Simulation summary

[dielectric-dependent r2SCAN hybrid on r2SCAN geometries] Si (Fd-3m), interstitial Ge at the perfect 60° dislocation, Burgers vector 1/2⟨110⟩, line along ⟨110⟩, glide plane (111), core structure: glide set, with a 5/7 ring and its core atoms paired along the line, one defect per 15.4 Å of line (remark: the same calculation in r2SCAN missed its lab check): Eb to the dislocation (Eb > 0 attractive), EF at midgap, q_core = 0, q_bulk = +2 = 2.50 eV